DFT results

free-standing (101) slab of tetragonal (P42/nmc) Hf0.5Zr0.5O2 with 6 cation layers, indexed on a 3.6 × 3.6 × 5.2 Å cell, Hf and Zr in alternate planes, with 2 H2O taken up on each face, doped with 1 Ti for Hf per 45 Å² cell, dopants in the outermost cation layer at the face with the higher vacuum level before doping
functional: r²SCAN+rVV10
remark: not checked against measurements
mean effective coordination number of Ti: 4.1
mean bond length of Ti: 1.879 Å
mean Bader charge of Ti: 2.30 e
mean change in the bond vectors far from the dopants: 0.01 Å